First-principles data

KICl2 in P63/mmc, (11-20) surface, 12.5 Å film
functional: DFT-PBEsol
electron affinity: 3.77 eV

antifluorite GeMg2 (111), 11.0 Å thick film
functional: DFT-PBEsol
electron affinity: 2.86 eV

KNaRbSb (10-10) in P-3m1, 14.6 Å thick film
functional: DFT-r2SCAN
electron affinity: 2.35 eV

C2GeSi5 (11-20) in P3m1, 8.4 Å thick film
functional: DFT-r2SCAN
electron affinity: 4.60 eV

NbO4Y (010) in P2/c, 16.2 Å thick film
functional: BEEF-vdW
electron affinity: 4.14 eV

CsNaS2Zn, (001) slab, slab thickness of about 8 Å, indexed in the ordered cell, S atoms nearest the surface replaced with Te
functional: DFT-PBEsol
electron affinity: 2.91 eV

PtS4Se2Sn2, neutral missing Sn atom (next to 3 S and 3 Se) in a sheet, 27 atoms per supercell
functional: rev-vdW-DF2
remark: doubtful
electron affinity: 5.40 eV

AsCoTe (001) in P213, 14.8 Å thick film
functional: r²SCAN+rVV10
electron affinity: 4.66 eV

AsGa3NP (010) in Imm2, 5.5 Å thick film
functional: HSEsol
electron affinity: 4.52 eV

alpha-O3U (10-10) in P-3m1, 13.0 Å thick film
functional: r²SCAN+D3(BJ)
electron affinity: 5.60 eV

Ca2O8SnTi2 (110) in C2/m, 10.5 Å thick film
functional: DFT-HSE06
electron affinity: 2.41 eV

Re2SSeTe2, two-dimensional structure
functional: DFT-r2SCAN
electron affinity: 3.96 eV

GeHgSe (11-20) in P3m1, 9.8 Å thick film
functional: DFT-HSE06
remark: doubtful: this k-mesh is coarse for a metal
electron affinity: 3.68 eV

Br6Mn2Pb in C2/m, two-dimensional structure, 1 layer thick
functional: rVV10
electron affinity: 4.51 eV

CuKTe, (11-20) slab, thickness: approx. 11 Å, indexing: ordered cell
functional: DFT-HSE06
electron affinity: 2.27 eV

MoS4W in Cmm2, two-dimensional structure, 4 layers thick
functional: rVV10
electron affinity: 4.43 eV

InO4Ta (100) in Cmmm, 13.5 Å thick film
functional: DFT-HSE06
electron affinity: 5.70 eV

As3Ga2In (100) in C2, 12.3 Å thick film
functional: DFT-r2SCAN
electron affinity: 3.95 eV

BGa4NP4 (010) in Cm, 7.2 Å thick film
functional: HSE03
electron affinity: 3.92 eV

Li2O in Pnma, (001) surface, 14.6 Å film
functional: DFT-HSE06
electron affinity: 0.84 eV

O6Ru2Sr (10-11) in P63/mcm, 4.1 Å thick film
functional: DFT-PBEsol
electron affinity: 5.38 eV

AlO2Rb (110) in I-42d, 15.8 Å thick film
functional: DFT-PBEsol
electron affinity: 1.69 eV

CaGeMg (001) in P4/nmm, 14.6 Å thick film
functional: BEEF-vdW
electron affinity: 2.40 eV

cristobalite-type GeO2 (100) in P41212, 7.5 Å thick film
functional: TM
electron affinity: 4.41 eV

CdInPS (11-20) in R3m, 4.1 Å thick film
functional: TASK
electron affinity: 2.71 eV

FrInO2 (110) in I-42d, 6.7 Å thick film
functional: DFT-HSE06
electron affinity: 2.47 eV

HfS4W (100) in P21, 11.3 Å thick film
functional: DFT-HSE06
electron affinity: 5.06 eV

Ba2ZnAsSb in P21/m, (100) surface, 14.9 Å film
functional: DFT (LDA)
electron affinity: 2.82 eV

BrHSZr, two-dimensional structure
functional: DFT-HSE06
remark: doubtful
electron affinity: 4.31 eV

TeZn (010) in Pmmn, 6.6 Å thick film
functional: DFT-HSE06
electron affinity: 3.37 eV
lab value: TeZn (F-43m): electron affinity = 3.5 eV (300 K)

K2Pt in Fm-3m, (311) surface, 11.3 Å film
functional: SCAN
electron affinity: 2.04 eV

CGe3Si4 (11-20) in P3m1, 7.4 Å thick film
functional: vdW-DF2
electron affinity: 4.63 eV